First-principles data

ZrSSe, isolated sheet; DFT-r2SCAN (remark: doubtful); conduction band minimum below the vacuum level 5.08 eV
TiHfS₂Se₂, isolated sheet; DFT-PBE; conduction band minimum below the vacuum level 5.39 eV
Sn2PtSSe5, sheet, +3% biaxial strain in its plane; DFT-r2SCAN (remark: doubtful); conduction band minimum below the vacuum level 4.83 eV
GeBi₂S₂Te₂, isolated sheet, in-plane strain: +1.5%, biaxial; rSCAN (remark: doubtful); conduction band minimum below the vacuum level 5.37 eV
SnZrS₄, isolated sheet, in-plane strain: -0.5%, biaxial; DFT (LDA); conduction band minimum below the vacuum level 6.57 eV
GaS, sheet, +3% biaxial strain in its plane; LAK; conduction band minimum below the vacuum level 3.91 eV
CoCl₂, isolated sheet, +1.5% uniaxial strain along the shortest lattice vector; DFT-PBE; conduction band minimum below the vacuum level 5.89 eV
VSeTe, isolated sheet, at the lattice parameters of MoSeTe; HSEsol (remark: doubtful); conduction band minimum below the vacuum level 4.46 eV
Sb2Te3, sheet, +1.5% biaxial strain in its plane; DFT-r2SCAN; conduction band minimum below the vacuum level 4.36 eV
Sn2SeTe, sheet, +3% biaxial strain in its plane; DFT-PBE; conduction band minimum below the vacuum level 3.61 eV
Sn₂GeS₆, isolated sheet, at the lattice parameters of Sn₂GeSe₆; DFT-PBEsol; conduction band minimum below the vacuum level 5.70 eV
AlSe, sheet, on the lattice of GaSe; DFT-r2SCAN; conduction band minimum below the vacuum level 3.75 eV